Task: estimate the r2SCAN result for ZrNbMn4 in P-3m1.
Answer: average DOS within approximately ±0.4 eV of the Fermi level 0.741 states/eV per atom, near-EF spin polarization -9.60 % and maximum spin magnetic moment on a single atom 3.437 Bohr magnetons

Q: What does r2SCAN give for the La-Rh-In compound La2RhIn8 in P4/mmm, no. 123 (remark: doubtful: the average over energy may be far from the value at the Fermi level itself, and can even change the other way)?
A: The average DOS within approximately ±0.4 eV of the Fermi level is 0.396 states/eV per atom.

Task: estimate the HSE06 result for the W-Mo-Pt compound WMoPt2 in P4/mmm, no. 123.
Answer: average DOS within approximately ±0.4 eV of the Fermi level 0.568 states/eV per atom

Q: What does HSE06 give for NiPd2CoFe3Mn in C2/m, no. 12 (remark: doubtful: the run may have ended in a false, metastable or unconverged electronic or spin state)?
A: The average DOS within approximately ±0.4 eV of the Fermi level is 0.323 states/eV per atom and the near-EF spin polarization is -41.02 %.

Q: What does r2SCAN give for the La-Pt-Zn compound La6PtZn5 in C2/m, no. 12?
A: The average DOS within approximately ±0.4 eV of the Fermi level is 0.789 states/eV per atom.

Q: What does r2SCAN give for a neutral germanium vacancy (V(Ge)) (next to 8 Nb and 2 W) in niobium tungsten germanide Nb4WGe3 in C2/c, no. 15 (32-atom supercell)?
A: The average DOS within approximately ±0.4 eV of the Fermi level is 0.541 states/eV per atom.

Task: estimate the HSE06 result for the Sc-Cu-Ag compound Sc2CuAg3 in P4mm, no. 99.
Answer: average DOS within approximately ±0.4 eV of the Fermi level 0.299 states/eV per atom

Task: estimate the LDA result for a neutral hydrogen interstitial defect (H(i)) in titanium tin platinum sulfide TiSn2PtS8 in P2/m, no. 10 (24-atom supercell) (remark: doubtful: it relaxed to a cell whose proportions differ from the given one's by over 8%).
Answer: average DOS within approximately ±0.4 eV of the Fermi level 0.181 states/eV per atom

Q: What does SG4 give for the titanium tantalum aluminum carbide Ti3TaAl2C2 in P3m1, no. 156?
A: The average DOS within approximately ±0.4 eV of the Fermi level is 0.371 states/eV per atom.

Task: estimate the r2SCAN+rVV10 result for a neutral carbon interstitial defect (C(i)) in zirconium boride Zr3B4 in Immm, no. 71 (35-atom supercell).
Answer: average DOS within approximately ±0.4 eV of the Fermi level 0.312 states/eV per atom

Q: What does HISS give for Ag substituting for Au in AuCu2 in P63/mmc (25% Ag)?
A: The average DOS within approximately ±0.4 eV of the Fermi level is 0.221 states/eV per atom.

Q: What does HSE06 give for the Mo-W-Ru-Ni compound MoWRu4Ni4 in Amm2, no. 38?
A: The average DOS within approximately ±0.4 eV of the Fermi level is 0.827 states/eV per atom and the mixing energy relative to MoRu2Ni2 and WRu2Ni2 in the I4mm structure is -0.707 meV per atom.